Computed values

[transition-state theory on rev-vdW-DF2//r²SCAN+rVV10] bare (110) face of tungsten, reaction Hf(NEtMe)4 → Hf(NEtMe)3* + NEtMe* (Hf(NEtMe)4 = tetrakis(ethylmethylamido)hafnium) at a full inhibitor layer of bis(dimethylamino)dimethylsilane (bound by SiMe2(NMe2)2 → SiC4H12N* + C2H6N*; 1.3 per nm²), A = 1.48 nm², P = 10 Pa (remark: not checked against measurements; an unconfirmed saddle; the inhibitors move aside, over an unknown barrier; the product can fall back, so it assumes a further step that takes 1 s; the top may be a constrained point on the way into the layer; with estimated vibrations): log10 of the net rate per site in s⁻¹, ignoring competing reactions (150 °C) = -37.8, log10 of the net rate per site in s⁻¹, ignoring competing reactions (250 °C) = -34.5, log10 of the net rate per site in s⁻¹, ignoring competing reactions (350 °C) = -32.2
[transition-state theory on HSE06-D3(BJ)//r²SCAN+rVV10] a-SiO₂ (4.1 OH/nm²), reaction O-H* + RuCp2 → O-Ru(C5H5)* + CpH (RuCp2 = bis(cyclopentadienyl)ruthenium) at a full inhibitor layer of trimethoxy(propyl)silane (bound by Si(nPr)(OMe)3 + H* → SiC5H13O2* + CH4O; 2.8 per nm²), less one molecule per cell,, A = 1.45 nm², P = 10 Pa (remark: not checked against measurements; one patch of a glass that a learned potential made; the slab has a lower form; with estimated vibrations): log10 of the net rate per site in s⁻¹, ignoring competing reactions (150 °C) = -25.6, log10 of the net rate per site in s⁻¹, ignoring competing reactions (250 °C) = -20.8, log10 of the net rate per site in s⁻¹, ignoring competing reactions (350 °C) = -17.6
[transition-state theory on rev-vdW-DF2//r²SCAN+rVV10] bare (0001) face of ruthenium, reaction Ru(tmm)(CO)3 → C7H5O3Ru* + H* (by C-H scission; Ru(tmm)(CO)3 = tricarbonyl(trimethylenemethane)ruthenium) at a full inhibitor layer of acetic acid (bound by AcOH → C2H3O2* + ½ H2; 7.6 per nm²), less one molecule per cell,, A = 1.57 nm², P = 10 Pa (remark: not checked against measurements; assumes that the H is carried off; with estimated vibrations): log10 of the net rate per site in s⁻¹, ignoring competing reactions (150 °C) = -22.3, log10 of the net rate per site in s⁻¹, ignoring competing reactions (250 °C) = -18.3, log10 of the net rate per site in s⁻¹, ignoring competing reactions (350 °C) = -15.5
[transition-state theory on optB88-vdW//r²SCAN+rVV10] a-Al₂O₃ (7.2 OH/nm²), reaction O-H* + MoO2Cl2 → O-MoO2Cl* + HCl at a full inhibitor layer of hexafluoroacetylacetone (enol) (bound by Hhfac + OH* → C5HO2F6* + H2O; 2.7 per nm²), A = 1.11 nm², P = 10 Pa (remark: not checked against measurements; one patch of a glass that a learned potential made; the slab has a lower form; with estimated vibrations): log10 of the net rate per site in s⁻¹, ignoring competing reactions (250 °C) = -9.5, log10 of the net rate per site in s⁻¹, ignoring competing reactions (400 °C) = -7.6, log10 of the net rate per site in s⁻¹, ignoring competing reactions (550 °C) = -6.4
[transition-state theory on optB88-vdW//r²SCAN+rVV10] amorphous Si₃N₄ film surface with NH₂ and NH site densities of 4.3 and 4.3 nm⁻², respectively, reaction Mo(NtBu)2(NMe2)2 → MoC12H30N4* (in which the surface's N-Si bond parts; Mo(NtBu)2(NMe2)2 = bis(tert-butylimido)bis(dimethylamido)molybdenum), A = 2.33 nm², P = 10 Pa (remark: r2SCAN+rVV10 missed its lab check on sticking probabilities; its edge-sharing tetrahedra may be unusually reactive; one patch of a glass that a learned potential made; other bonds change too; the slab has a lower form; with estimated vibrations): log10 of the net rate per site in s⁻¹, ignoring competing reactions (150 °C) = -7.0, log10 of the net rate per site in s⁻¹, ignoring competing reactions (250 °C) = -6.6, log10 of the net rate per site in s⁻¹, ignoring competing reactions (350 °C) = -6.3, log10 of the net rate per site in s⁻¹, ignoring competing reactions (450 °C) = -6.2
[transition-state theory on HSE06-D3(BJ)//r²SCAN+rVV10] amorphous HfO2 with 6.7 OH per nm², reaction Si(nBu)(OH)3 → C4H11O3Si* + H* (by O-H scission; Si(nBu)(OH)3 = butyltrihydroxysilane), 1.19 nm² cell, gas at 10 Pa (remark: r2SCAN+rVV10 missed its lab check on sticking probabilities; one patch of a glass that a learned potential made; other bonds change too; the product can fall back, so it assumes a further step that takes 1 s; the product is barely a minimum): log10 of the net rate per site in s⁻¹, ignoring competing reactions (150 °C) = -3.3, log10 of the net rate per site in s⁻¹, ignoring competing reactions (250 °C) = -2.7, log10 of the net rate per site in s⁻¹, ignoring competing reactions (350 °C) = -3.0, log10 of the net rate per site in s⁻¹, ignoring competing reactions (450 °C) = -4.8
[transition-state theory on optB88-vdW//r²SCAN+rVV10] F-terminated TiN(111) (a full F monolayer on the sites of the next N layer), reaction F* + aniline → NHPh* + HF, A = 0.93 nm², P = 10 Pa (remark: r2SCAN+rVV10 missed its lab check on sticking probabilities): log10 of the net rate per site in s⁻¹, ignoring competing reactions (150 °C) = -23.1, log10 of the net rate per site in s⁻¹, ignoring competing reactions (250 °C) = -18.9, log10 of the net rate per site in s⁻¹, ignoring competing reactions (350 °C) = -16.0, log10 of the net rate per site in s⁻¹, ignoring competing reactions (450 °C) = -13.9